When MnAl2Se3S in P1 (at 300 K) is calculated with r²SCAN, the median phonon mean free path for heat conduction is 110 nm, the median phonon group velocity (heat-carrying modes) is 2.5 km/s and the median phonon scattering time for heat-carrying modes is 41 ps. When ZnCoP<sub>2</sub>O<sub>7</sub> in P2<sub>1</sub>/c is calculated with r²SCAN+U, the rms vibrational amplitude of P in the a direction at 298 K is 0.063 Å, the root-mean-square displacement of phosphorus atoms along b at 298 K is 0.066 Å, the r.m.s. amplitude of thermal vibration of P along the c-axis at T = 298 K is 0.067 Å, the rms vibrational amplitude of O in the a direction at 298 K is 0.089 Å, the root-mean-square displacement of oxygen atoms along b at 298 K is 0.086 Å and the r.m.s. amplitude of thermal vibration of O along the c-axis at T = 298 K is 0.095 Å.